Computed values

Compound  System  Functional  Remark  Result
gas-phase abstraction Rh(acac)3 + H → Rh(CH3C(O)CHC(CH2)O)(acac)2 + H2  acac: acetylacetonate  transition-state theory with Eckart tunneling on PBE0-D3(BJ)//ωB97X-D3(BJ)  not checked against measurements  log10(k∞/cm³ molecule⁻¹ s⁻¹) at 100 °C -12.3; log10(k∞/cm³ molecule⁻¹ s⁻¹) at 200 °C -11.9; log10(k∞/cm³ molecule⁻¹ s⁻¹) at 300 °C -11.6; log10(k∞/cm³ molecule⁻¹ s⁻¹) at 400 °C -11.3
the gas-phase reaction H2O + Si(OCH3)(OSiH3)3 → Si(OH)(OSiH3)3 + CH3OH  second reactant: a molecular model of a methoxy group; surface modeled: silica  transition-state theory with Eckart tunneling on r2SCAN-D4//ωB97X-D3(BJ)  not checked against measurements  log10(k∞/cm³ molecule⁻¹ s⁻¹) at 100 °C -52.3; log10(k∞/cm³ molecule⁻¹ s⁻¹) at 200 °C -44.3; log10(k∞/cm³ molecule⁻¹ s⁻¹) at 300 °C -39.0; log10(k∞/cm³ molecule⁻¹ s⁻¹) at 400 °C -35.3
the gas-phase abstraction Ru(chd)(CO)3 + H → Ru(cyclo[CH2CHCHCHCHCH])(CO)3 + H2  chd: 1,3-cyclohexadiene  transition-state theory with Eckart tunneling on PW6B95-D3(BJ)//ωB97X-D3(BJ)  not checked against measurements  log10(k∞/cm³ molecule⁻¹ s⁻¹) at 100 °C -11.3; log10(k∞/cm³ molecule⁻¹ s⁻¹) at 200 °C -11.2; log10(k∞/cm³ molecule⁻¹ s⁻¹) at 300 °C -11.0; log10(k∞/cm³ molecule⁻¹ s⁻¹) at 400 °C -10.9
gas-phase reaction Ru(C2H5)Cp(CO) + SiH3NHSiH3 → RuH(N(SiH3)2)(C2H5)Cp(CO)  second reactant: a molecular model of an imide bridge; surface modeled: silicon nitride  transition-state theory with Eckart tunneling on PW6B95-D3(BJ)//ωB97X-D3(BJ)  not checked against measurements  log10(k∞/cm³ molecule⁻¹ s⁻¹) at 100 °C -26.1; log10(k∞/cm³ molecule⁻¹ s⁻¹) at 200 °C -24.0; log10(k∞/cm³ molecule⁻¹ s⁻¹) at 300 °C -22.6; log10(k∞/cm³ molecule⁻¹ s⁻¹) at 400 °C -21.6
gas-phase reaction SiCl3(CH2CH2CH3) + cyclo[NHSiH2NHSiH2] → SiCl2(CH2CH2CH3)(cyclo[NSiH2NHSiH2]) + HCl  second reactant: a molecular model of a silazane ring of two Si; surface modeled: silicon nitride  transition-state theory with Eckart tunneling on PBE0-D3(BJ)//ωB97X-D3(BJ)  not checked against measurements; a structure keeps a stray imaginary mode; part of the path wasn't followed, so the barrier may be higher  log10(k∞/cm³ molecule⁻¹ s⁻¹) at 100 °C -21.9; log10(k∞/cm³ molecule⁻¹ s⁻¹) at 200 °C -20.7; log10(k∞/cm³ molecule⁻¹ s⁻¹) at 300 °C -19.9; log10(k∞/cm³ molecule⁻¹ s⁻¹) at 400 °C -19.3
gas-phase metathesis Ni(C3H5)(C5H5) + SiH2Cl2 → NiH(C5H5) + SiHCl2CH2CHCH2  -  transition-state theory with Eckart tunneling on PBE0-D3(BJ)//ωB97X-D3(BJ)  not checked against measurements; needs a change of spin, so may be far slower  log10 of the high-pressure-limit rate constant (cm³ molecule⁻¹ s⁻¹) for the triplet pathway at 100 °C -23.8; log10 of the high-pressure-limit rate constant (cm³ molecule⁻¹ s⁻¹) for the triplet pathway at 200 °C -22.0; log10 of the high-pressure-limit rate constant (cm³ molecule⁻¹ s⁻¹) for the triplet pathway at 300 °C -20.7; log10 of the high-pressure-limit rate constant (cm³ molecule⁻¹ s⁻¹) for the triplet pathway at 400 °C -19.8
the gas-phase ligand exchange SiHCl3 + Zn(C2H5)2 → SiHCl2CH2CH3 + Zn(C2H5)Cl  -  transition-state theory with Eckart tunneling on r2SCAN-D4//ωB97X-D3(BJ)  not checked against measurements  log10(k∞/cm³ molecule⁻¹ s⁻¹) at 100 °C -24.8; log10(k∞/cm³ molecule⁻¹ s⁻¹) at 200 °C -22.8; log10(k∞/cm³ molecule⁻¹ s⁻¹) at 300 °C -21.5; log10(k∞/cm³ molecule⁻¹ s⁻¹) at 400 °C -20.6
the gas-phase oxidative addition Rh(EtCp) + NH3 → RhH(EtCp)(NH2)  -  transition-state theory with Eckart tunneling on ωB97M-V//ωB97X-D3(BJ)  this method missed its lab check on rates; needs a change of spin, so may be far slower; may be far slower at low pressure  log10 of the high-pressure-limit rate constant (cm³ molecule⁻¹ s⁻¹) for the triplet pathway at 100 °C -17.3; log10 of the high-pressure-limit rate constant (cm³ molecule⁻¹ s⁻¹) for the triplet pathway at 200 °C -16.6; log10 of the high-pressure-limit rate constant (cm³ molecule⁻¹ s⁻¹) for the triplet pathway at 300 °C -16.0; log10 of the high-pressure-limit rate constant (cm³ molecule⁻¹ s⁻¹) for the triplet pathway at 400 °C -15.6
gas-phase reaction between VOCl3 and NH3 yielding the addition product V(NH2)(OH)Cl3  -  transition-state theory with Eckart tunneling on PBE0-D3(BJ)//ωB97X-D3(BJ)  not checked against measurements; may be far slower at low pressure  log10(k∞/cm³ molecule⁻¹ s⁻¹) at 100 °C -35.8; log10(k∞/cm³ molecule⁻¹ s⁻¹) at 200 °C -31.2; log10(k∞/cm³ molecule⁻¹ s⁻¹) at 300 °C -28.1; log10(k∞/cm³ molecule⁻¹ s⁻¹) at 400 °C -25.9
gas-phase protolysis MoH2Cp2 + CH3OH → MoH2(CH3O)Cp + CpH  -  transition-state theory with Eckart tunneling on PBE0-D3(BJ)//ωB97X-D3(BJ)  the same calculation in ωB97M-V missed its lab check on rates  log10(k∞/cm³ molecule⁻¹ s⁻¹) at 100 °C -36.3; log10(k∞/cm³ molecule⁻¹ s⁻¹) at 200 °C -31.7; log10(k∞/cm³ molecule⁻¹ s⁻¹) at 300 °C -28.7; log10(k∞/cm³ molecule⁻¹ s⁻¹) at 400 °C -26.5
gas-phase oxidative addition of NH3 to Co(CH2CHCH2)(CO)2 to form CoH(CH2CHCH2)(NH2)(CO)2  -  transition-state theory with Eckart tunneling on PBE0-D3(BJ)//ωB97X-D3(BJ)  the same calculation in ωB97M-V missed its lab check on rates; may be far slower at low pressure  log10(k∞/cm³ molecule⁻¹ s⁻¹) at 100 °C -35.0; log10(k∞/cm³ molecule⁻¹ s⁻¹) at 200 °C -30.4; log10(k∞/cm³ molecule⁻¹ s⁻¹) at 300 °C -27.4; log10(k∞/cm³ molecule⁻¹ s⁻¹) at 400 °C -25.3